Computed values

YPd6O8 in Fm-3m, (111) surface, slab: large; the study of adsorption in BEEF-vdW (on RPBE's structures); σ(E<sub>ads</sub>) of OH from the BEEF-vdW ensemble: 0.18 eV; σ(E<sub>ads</sub>) of OOH from the BEEF-vdW ensemble: 0.43 eV; BEEF-vdW ensemble standard deviation of E<sub>ads</sub>(OH) − E<sub>ads</sub>(OOH): 0.26 eV